Compound & System & Theory & Remark & Change in adsorption energy relative to the clean surface (positive = weaker binding) [eV] \\
\hline
Ir(C2H4)2(acac) adsorbed on Ir(211) precovered with 6.6 CH3 per nm² & 1.82 nm² cell, acac: acetylacetonate & r2SCAN+rVV10//rev-vdW-DF2 & the same calculation in rev-vdW-DF2 missed its lab check on clean surfaces; it may split as it lands; it binds differently on the clean surface & 3.03 \\
Mo((CH3)3CN)2(N(CH3)2)2 adsorbed on Mo(321) precovered with 7.8 H per nm² & 1.67 nm² cell & RPBE//rev-vdW-DF2 & the same calculation in rev-vdW-DF2 missed its lab check on clean surfaces; an adsorbed state may be short-lived & 0.95 \\
CH$_3$ adsorbate on Ru(0001) predosed with 0.6 p-cymene per square nanometre & 1.59 nm² cell, cymene: p-cymene & rev-vdW-DF2 & this method missed its lab check on clean surfaces; the clean surface's cell may differ in width & 0.11 \\
CH3CH2OH adsorbed on Rh(111) precovered with 1.3 hfac per nm² & 1.57 nm² cell, hfac: hexafluoroacetylacetonate & optB88-vdW//rev-vdW-DF2 & the same calculation in rev-vdW-DF2 missed its lab check on clean surfaces; the clean surface's cell may differ in width & -0.52 \\
atomic I adsorbed on Ni/Si-terminated NiSi(111) precovered with 1.9 acac per nm² & 1.54 nm² cell, acac: acetylacetonate & RPBE//rev-vdW-DF2 & the same calculation in rev-vdW-DF2 missed its lab check on clean surfaces; the clean surface's cell may differ in width & 0.15 \\
AlH(CH3)2 adsorbed on Al-terminated θ-CuAl2(001) precovered with 3.8 (Cp) per nm² & 1.83 nm² cell & r2SCAN+rVV10//rev-vdW-DF2 & the same calculation in rev-vdW-DF2 missed its lab check on clean surfaces; the surface itself rearranges; an adsorbed state may be short-lived; the search may have missed a lower arrangement of the layer; the clean surface's cell may differ in width; it binds differently on the clean surface & 0.79 \\
SiH2I adsorbed on Si-terminated CoSi2(111) precovered with 1.3 iPr-amd per nm² & 1.49 nm² cell, iPr-amd: N,N'-diisopropylacetamidinate & optB88-vdW//rev-vdW-DF2 & the same calculation in rev-vdW-DF2 missed its lab check on clean surfaces; the clean surface's cell may differ in width & 0.03 \\
adsorbed SiH$_3$Cl on Si-terminated NbSi$_2$(10-12) carrying 16.3 pre-adsorbed F per nm² & 1.53 nm² cell & rev-vdW-DF2 & this method missed its lab check on clean surfaces; the surface itself rearranges; an adsorbed state may be short-lived; it may split as it lands; the layer has a lower arrangement that the search missed; may include a further rebuilding of the surface; it binds differently on the clean surface & 0.73 \\